Simulation summary

With r2SCAN meta-GGA, we obtain for rhombohedral VBaF6 (R-3m) a net magnetic moment μ of 0.1 μB/atom.
With r²SCAN+D3(BJ), we obtain for a sheet of WMo2SnS8 (Pm) (1 layer) an E_f of -0.6 eV per atom.
With MS1, we obtain for the (110) surface of Sr3Pd2As3 (Cmcm) (8.1 Å film) a density of states within about 0.2 eV of the Fermi energy of 0.547 states/eV per atom.
With r2SCAN meta-GGA, we obtain for a (010) slab of monoclinic PdLa2Ge2 (C2/m) (t_film = 4.4 Å) an average nearest-neighbor distance ⟨dNN⟩ of 2.638 angstrom, a distance between the top and bottom atomic planes of the slab of 3.147 angstrom and a shortest interatomic contact of 2.417 angstrom.
With r²SCAN+D3(BJ), we obtain for V substituting for Zr (site 1 of 2) in Zr2InAl (I-4m2) (1 in 18) a density of states within about 0.4 eV of the Fermi energy of 0.564 states/eV per atom.
With HSE06 hybrid DFT, we obtain for a neutral Ca vacancy in monoclinic CoCaAsO4F (C2/c) (32-atom supercell) a computed HOMO-LUMO gap of 0.668 eV, a total spin magnetic moment of the cell of 14 μB and a highest spin moment of any atom of 3.223 μB.
Calculations on a neutral Ni vacancy (next to 2 Au and 10 Ni) in tetragonal AuNi8 (I4/mmm) (27-atom supercell) with PBEsol+DMFT yield a maximum PM-phase persistent d-shell moment of 0.543 μB and a maximum equal-time d-shell moment of 1.046 μB.
With SOGGA, we obtain for a (001) slab of monoclinic Cu2Au4Ba3 (C2/m) (t_film = 8.7 Å) (remark: doubtful: it includes the strain energy of another functional's geometry) a specific surface energy of 0.6 J/m^2.